Calculated properties

According to r2SCAN meta-GGA, InV₂C (P6₃/mmc) has an interband ε2 (3 eV) of 15 and an interband ε2 (5 eV) of 12. According to r2SCAN meta-GGA, L12 Pd₃Ti has a nearest neighbours (Ti–Pd) of 2.75 Å. At the r2SCAN meta-GGA level, CuHf₃O (Cmcm) shows a bulk modulus of 170 GPa. According to r2SCAN meta-GGA, Au₆CuGe (I4/mmm) has a volume of 16.8 Å³ per atom.